Calculated properties

* hexagonal La2O3 (space group P-3m1), aluminum atom occupying a lanthanum lattice site next to a zirconium atom occupying a lanthanum lattice site, charge +1, C1 but nearly Cs symmetry, local vibrational mode: the highest of 4 found about its light atoms: r²SCAN (remark: its lab check passed, but had no case like this) isotope shift of the harmonic wavenumber (¹⁸O in place of ¹⁶O at an O 1.80 Å from the defect's Al) -5.3 cm-1
* α-GaN, boron atom occupying a gallium lattice site next to an indium atom occupying a gallium lattice site, charge +1, C1 symmetry, local vibrational mode: the 9th highest of 9, in a phonon gap: r²SCAN (remark: its lab check passed, but had no case like this) isotope shift of the harmonic wavenumber (¹⁰B in place of ¹¹B at the defect's B) 3.7 cm-1
* rutile GeO2 (space group P42/mnm), Si on Ge's site next to a vacancy of O, charge 0, C2v symmetry, local vibrational mode: the highest of 2, mainly a stretch of O-Si: r²SCAN (remark: its lab check passed, but had no case like this) isotope shift of the harmonic wavenumber (³⁰Si in place of ²⁸Si at the defect's Si) -3.2 cm-1, isotope shift of the harmonic wavenumber (¹⁸O in place of ¹⁶O at an O 1.67 Å from the defect's Si) -33.0 cm-1